Simulation summary

Compound  Space group  Case  Method  Remark  Result
reaction Rh(EtCp)(cod)* → Rh(EtCp)* + cod* on Rh(211)  -  cod: 1,5-cyclooctadiene  harmonic transition-state theory on optB88-vdW//rev-vdW-DF2  the same calculation in rev-vdW-DF2 missed its lab check on barriers; the barrier may be far too high, as the path may not begin at the reactant's lowest pose; DFT didn't follow the whole path  log10 of the probability of reaction per surface impingement from the gas at 300 °C 0.0
amorphous SiOCN with 11 at.% H (Si$_{40}$O$_{40}$N$_{18}$C$_{10}$H$_{14}$ model)  -  reaction Si-C + H2S → Si-SH + H-C of one molecule with one Si-C bond, at one 2.03 Å bond picked for a low transition state, with the attacked Si bonded to 1 O, 1 N and 2 C, and the leaving C to 4 Si at angles of 99°, 115° and 116° to the bond  transition-state theory on r2SCAN+rVV10  not checked against measurements; the glass is a bond-switching model; may be several orders of magnitude too high; the highest of 2 saddles; no tunnelling or back reaction  common logarithm of the rate constant in s⁻¹ at T = 25 °C, given a molecule neighboring the bond -20.1; log₁₀ k$_{eff}$ (effective rate per bond in s⁻¹, equilibrium with 1 bar gas, 25 °C) -20.1
wurtzite Al$_{0.67}$Sc$_{0.33}$N(0001) capacitor with short-circuited Pt(111) electrodes  -  8 cation planes thick, ordered alloy with zigzag chains of the rarer cation, fcc Pt strained to fit the film, abrupt single-domain model, with Ta in place of the metal of the electrode's first plane at its top interface, polarized toward the top interface, at the interface that the polarization points away from  r2SCAN+rVV10  not checked against measurements; an electrode reconstructed  areal density of Al(film)–Pt(electrode) contacts 21.7 per nm²; closest Al(film)···Pt(electrode) contact 3.01 angstrom; mean interfacial bond length between film Al and electrode Pt 3.04 angstrom
the reaction Mo(CH2CHCH2)Cp(CO)2* → MoCp(CO)2* + CH2CHCH2* on Mo(321) precovered with 10.8 NH per nm²  -  1.67 nm² cell  harmonic transition-state theory on RPBE//rev-vdW-DF2  an adsorbed state may be short-lived; it may split as it lands; only an estimate, as no saddle converged; may be too fast, as any rise to the separated fragments isn't counted; the reactant is unbound in this method, so this means little  log10(k$_f$/s⁻¹) at 200 °C -11.1; log10(k$_f$/s⁻¹) at 300 °C -7.1; log10(k$_f$/s⁻¹) at 400 °C -4.3
gas-phase adduct of Nb(CH$_3$)$_3$Cl$_2$ with HCOOH preceding protonolysis to Nb(HCOO)(CH$_3$)$_3$Cl and HCl  -  singlet  ωB97M-V//ωB97X-D3(BJ)  not checked against measurements  ΔH(298 K) relative to separated reactants -35.3 kJ/mol
silanol-terminated SiO$_2$ (α-cristobalite, (101) face) with 4.9 single ≡Si–OH sites per nm²  -  W atom (bonded to 5 Cl, and to O of the surface) of intact adsorbed WCl5, coverage 0.61 per nm²  HSE06 ΔSCF on r2SCAN+rVV10 geometries  its lab check passed, but had no case like this; its calibration, in a metal, may not carry over; about the mean of a spin-split line; less sure for a transition metal in a compound  E$_B$(W 4f7/2) (adsorbate-free surface E$_{vac}$ = 0, calibrated to one experimental line) 41.34 eV
Ge dangling bond with two Ge and one O back bonds near the Ge(001)/Al$_2$O$_3$ interface  -  0.9 Å into the Ge from interface 1, the upper (001) face of Ge against Al2O3, total charge 0, reaction: Ge• + HCl → Ge-Cl + H  hybrid DFT (HSE06)  one path at one site in one model; not checked against measurements  reaction energy referenced to isolated reactants, with the products fully separated 1.34 eV
bare α-Al2O3(0001)  -  band of the antisymmetric Mo-F stretch of F bonded to Mo (one mode per cell) at the reacting site after the step MoF6 → MoF5* + F*, 1.4 nm² cell  rev-vdW-DF2  not checked against measurements; the product may have lower forms; less sure, as it couples to atoms that were held  I$_{IR}$ per cell (E ⊥ surface) 0.2 km/mol
Al–O bond cleavage in AlF$_2$(H$_2$O)-OAl(OH)$_2$(H$_2$O) (a cluster model of Al$_2$O$_3$) by H$_3$PO$_4$ in aqueous solution  -  3 further explicit waters, etchant at 1 mol/L, a path on which the metal first binds the new group  PBE0-D3(BJ)/SMD//B3LYP-D4  this method missed its lab check; the metal has fewer neighbors than in many solids, so may react far more easily than its film; the metal may hold too few waters; ωB97M-V's barriers on metals are below measured ones; forms with a further bridge, which can be much lower, were left out  Gibbs free energy barrier at 25 °C (largest rise from the reactants or any preceding minimum) 36.5 kJ/mol; lg(k/s⁻¹) per bond from Eyring theory at 25 °C and c(etchant) = 1 mol/L 6.4
niobium monocarbide  No. 225  in tension along [110], other stresses relaxed  RPBE  the same calculation in r2SCAN missed its lab check; in r2SCAN an instability sets in before the peak  ideal tensile strength σ$_{ideal}$ at the first Cauchy stress maximum 54.6 GPa
aluminum nitride  -  rhenium dopant on an aluminum site (Re$_\text{Al}$), charge +3, spin 1/2, about Cs symmetry, nucleus: Al with 4 N at 1.85 to 1.99 Å, 3.13 Å from the atom with the most spin  r2SCAN on HSE06 geometries  -  aluminum-27 nuclear quadrupole coupling eQV_zz/h 12.4 MHz; spin density integrated over the atom's Voronoi cell 0.013 electrons
near-interface O vacancy with 2 N substituted for 2 O beside it, for amorphous Al$_2$O$_3$ on amorphous InGaZnO$_4$  -  0.4 Å into the amorphous Al2O3 from interface 2  HISS  one site in one model; shallow levels aren't counted; involves a charge at which two N have bonded as N2 or its anion; the defect moves or rebonds away from this site; includes a wider rearrangement of the stack  stable charge state at the VBM of amorphous InGaZnO$_4$ 6 e
the reaction Ru(hfac)2(CO)2* → Ru(CF3C(O)CC(CF3)O)(hfac)(CO)2* + H* on Ru(0001) precovered with 0.6 hfac per nm²  -  1.59 nm² cell, hfac: hexafluoroacetylacetonate  harmonic transition-state theory on rev-vdW-DF2  this method missed its lab check on clean surfaces' barriers; an adsorbed state may be short-lived; may be too fast, as any rise to the separated fragments isn't counted  log10(k$_f$/s⁻¹) at 200 °C 5.4; log10(k$_f$/s⁻¹) at 300 °C 6.8; log10(k$_f$/s⁻¹) at 400 °C 7.8
Ti–O bond cleavage in Ti(OH)$_2$F-OTi(OH)$_3$ (a cluster model of TiO$_2$) by HCl in aqueous solution  -  3 further explicit waters, etchant at 1 mol/L, its parts already together, an alternative to the lowest path found, a path on which the metal first binds the new group  LC-ωPBE-D3(BJ)/SMD//B3LYP-D4  this method missed its lab check; the metal has fewer neighbors than in many solids, so may react far more easily than its film; the metal may hold too few waters; ωB97M-V's barriers on metals are below measured ones; forms with a further bridge, which can be much lower, were left out  Gibbs free energy barrier at 25 °C (largest rise from the reactants or any preceding minimum) 40.3 kJ/mol
a-In-Ga-Zn-O (In:Ga:Zn = 1:3:2) containing an H_i defect  -  -  HSE06 + transition-state theory with r2SCAN prefactors  a learned potential made the glass; the activation energy is too high, to judge by measurements  SD over samples of the activation energy for defect diffusion (charge +1, 100–400 °C) 0.16 eV
interstitial-type H defect near the boundary of non-crystalline Al$_2$O$_3$ on non-crystalline Si$_3$N$_4$  -  1.1 Å into the amorphous Si3N4 from interface 2, bonded to 1 O at charge +1, bonded to 1 Al + 1 Si at charge -1  hybrid DFT (HSE06)  one site in one model  net spin moment of the cell at charge -1 0.00 Bohr magnetons; distance from the H atom to its nearest bonded neighbor, Al, in the -1 charge state 1.603 angstrom; partial charge of the hydrogen atom from intrinsic atomic orbitals, charge state -1 -0.27 e
HfZrO4  Pc  F on O's site next to Y on Hf's site, polar orthorhombic phase, Hf and Zr in alternate (001) planes, charge +1, spin 1/2, on the O site with 2 Hf and 1 Zr at a mean 2.11 Å, about C1 symmetry, nucleus: Zr with 7 O at 2.09 to 2.26 Å, 2.12 Å from the atom with the most spin  DD-PBE0 on HSE06 geometries  a lower, rearranged state exists; the isotropic part is numerically unsure by about 3 MHz; the isotropic part lacks core polarization  isotropic component of the ⁹¹Zr hyperfine tensor 9.99 MHz
a single Ni adatom on Si(100)-(2×1), with one OH and one H on each dimer, and every OH on the same side of the row  -  -  transition-state theory on rev-vdW-DF2 with r2SCAN+rVV10's prefactor  the same calculation in r2SCAN+rVV10 missed its lab check on barriers; it lies within the top layers, so is no ordinary adatom; the saddle lies beneath the surface  hopping rate per path in the easiest direction at 25 °C 100 s⁻¹; hopping rate per path in the easiest direction at 100 °C 14000 s⁻¹; hopping rate per path in the easiest direction at 250 °C 3.8e+06 s⁻¹; hopping rate per path in the easiest direction at 400 °C 8.4e+07 s⁻¹
reaction Ru(acac)2(CO)2* → Ru(acac)2(CO)* + CO* on Al-terminated RuAl(100) precovered with 1.9 acac per nm²  -  1.61 nm² cell, acac: acetylacetonate  optB88-vdW//rev-vdW-DF2  the same calculation in rev-vdW-DF2 missed its lab check on clean surfaces' barriers; any barrier to entering the layer is left out  transition-state energy relative to the gas-phase reactant -3.09 eV
monoclinic hafnia  No. 14  lithium–nitrogen complex (Li$_\text{i}$–N$_\text{O}$), charge +1, spin 1/2, on the O site with 3 Hf at a mean 2.08 Å, about C1 symmetry, nucleus: Hf with 6 O at 2.03 to 2.25 Å and 1 N at 2.22 Å, 2.22 Å from the atom with the most spin  PBEsol on HSE06 geometries  this charge is never the stable one; the isotropic part lacks core polarization  ¹⁷⁷Hf isotropic hyperfine parameter a$_{iso}$ -9.13 MHz; ¹⁷⁷Hf anisotropic hyperfine parameter b (A∥ = a + 2b) 0.72 MHz
first transition state in the aqueous cleavage of the Sn-O bond of Sn(OH)3-OSn(OH)3 (a cluster model of SnO2) by acetic acid  -  3 further explicit waters, etchant at 1 mol/L, a path on which the metal first binds the new group; at this point: Sn-O forms  ωB97M-V/SMD//B3LYP-D4  -  Wiberg bond order of the Sn–O bond being formed 0.11
wurtzite GaN  P63mc  Fe on Ga's site next to interstitial Be, charge +2, spin 5/2, about Cs symmetry  r2SCAN on HSE06 geometries  -  N↑ − N↓ summed over all Be atoms 0.02 electrons; N↑ − N↓ summed over all Fe atoms 4.00 electrons; N↑ − N↓ summed over all Ga atoms 0.12 electrons; N↑ − N↓ summed over all N atoms 0.86 electrons
germanium  -  hydrogen–vacancy complex (H$_\text{i}$–V$_\text{Ge}$), at the measured lattice, charge 0, spin 1/2, about Cs symmetry, nucleus: Ge with 3 Ge at 2.46 to 2.55 Å and 1 H at 2.72 Å, 3.57 Å from the atom with the most spin, mean of 2 alike  r2SCAN on HSE06 geometries  probably depends on the cell's size; sensitive to the k-mesh; the isotropic part lacks core polarization  ⁷³Ge isotropic HF parameter a -31.8 MHz; uniaxial part (A∥ − A$_{iso}$)/2 of the Ge-73 hyperfine tensor -1.89 MHz
substitutionally Ga-doped Σ9 (221)[1-10] symmetric tilt boundary in fcc Ag  -  one Ga atom per 0.51 nm² of boundary, pulled along its normal at 0 K with the lateral lattice held, 80-site bicrystal 5.8 Å across at its narrowest with boundaries 14 Å apart  DFT (r2SCAN)  a rearranged structure's, as it gave way in part first, so it may depend much on the loading steps  mean lateral stress at the highest normal stress, tension positive 8.8 GPa; shear stress τ on the boundary plane at maximum σ$_n$ 0.4 GPa
amorphous In-Zn mixed oxide with a molar In-to-Zn ratio of 2:1  -  O atom (bonded to 2 In and 2 Zn; 2.81 Å from the defect) at interstitial H (charge -1; as H on metal; nearest metals In at 1.9 Å, In at 1.9 Å, In at 2.5 Å, In at 3.1 Å and In at 3.4 Å)  DFT (r2SCAN)  such values missed their lab check; a learned potential made the glass; the structure isn't a minimum in HSE06; usually not the lowest form at this charge; includes a lasting rearrangement of the glass  oxygen-17 quadrupolar coupling C_Q -2.58 MHz; EFG asymmetry parameter η 0.39
amorphous Ga-Zn mixed oxide with a molar Ga-to-Zn ratio of 1:1  -  Zn atom (with a share of the trapped electrons; neighbours O at 2.03, 2.08 and 2.09 Å; nearest metal Ga at 2.50 Å; 1.66 Å from the defect) at an O vacancy holding one H (charge -1; as H on metal; the missing O was bonded to 2 Ga and 1 Zn; nearest metals Zn at 1.7 Å, Ga at 1.7 Å, Ga at 2.1 Å, Zn at 3.4 Å and Ga at 3.5 Å)  r2SCAN ΔSCF  not checked against measurements; a learned potential made the glass; metals trap two of the electrons; without the cell's charged background, about 0.2 eV higher per unit of positive charge  ΔE$_B$(Zn 2p) with respect to the pristine-film Zn average 0.07 eV
gaseous SiF2(NEt2)  -  name: (diethylamido)difluorosilicon  binary-encounter-Bethe (BEB) theory on G0W0 levels//ωB97X-D3(BJ)  not checked against measurements  Maxwell-averaged electron ionisation rate coefficient ⟨σv⟩ at T$_e$ = 2 eV 3.7e-16 m³/s; Maxwell-averaged electron ionisation rate coefficient ⟨σv⟩ at T$_e$ = 3 eV 2.9e-15 m³/s; Maxwell-averaged electron ionisation rate coefficient ⟨σv⟩ at T$_e$ = 5 eV 2e-14 m³/s; Maxwell-averaged electron ionisation rate coefficient ⟨σv⟩ at T$_e$ = 10 eV 1.1e-13 m³/s
wurtzite ZnO with Al on 4.17% of the cation sites and compensating vacancies on 2.08% of the cation sites  -  stress-free, one quasi-random Zn45Al2O48 cell, lowest unconstrained path found for polarization reversal in 48 formula units  DFT-LDA  not checked against measurements  activation barrier for ferroelectric switching 52.9 meV per formula unit
PdSi  Pnma  free-standing 0.84 nm thick (100) film, 12 atomic layers, both faces Si-terminated and cut 0.97 Å above the next Pd layer  DFT (r2SCAN)  not checked against measurements  E − E$_{bulk}$ per atom at 0 K 0.361 eV/atom; surface excess energy based on nominal area at 0 K 1.64 J m-2
a-InGaZnO$_4$ cooled at a rate of 3 × 10¹² K/s  -  O atom (neighbours Zn at 1.86 Å (which has 4 O), Ga at 1.88 Å (4 O), Ga at 2.00 Å (5 O); 3.58 Å from the defect) at an O vacancy with one H 2.3 Å away (charge -1; as H on metal; the missing O was bonded to 2 In and 1 Ga; the metals nearest to the vacant site are Ga at 1.4 Å, In at 1.8 Å, In at 2.2 Å, Ga at 3.3 Å and Zn at 3.5 Å)  LAK ΔSCF on r2SCAN geometries  not checked against measurements; a learned potential made the glass; metals trap two of the electrons, and in HSE06 such forms are almost never as stable as charge +1; without the cell's charged background, about 0.2 eV higher per unit of positive charge  ΔE$_B$(O 1s) with respect to the pristine-film O average -0.47 eV
an extra Mg atom in amorphous Y2O3  -  charge +2, mean over cells  DFT (r2SCAN)  a learned potential made the glass  atoms-in-molecules charge of Mg in the pre-migration state 1.73 e; initial-state total magnetic moment for migration 0.0 Bohr magnetons; nearest-neighbor distance of Mg in the initial state of migration 1.97 angstrom; distortion energy of the amorphous matrix in the initial state of migration 3.20 eV
atomic Cl on the Ti(0001) surface  -  1.9 Cl atoms/nm², most stable site  BEEF-vdW on rescaled rev-vdW-DF2 geometries  the same calculation in rev-vdW-DF2 missed its lab check on pure metals; magnetic, but relaxed without spin  adsorption energy of Cl referenced to gaseous HCl minus ½ H$_2$, negative if exothermic -2.72 eV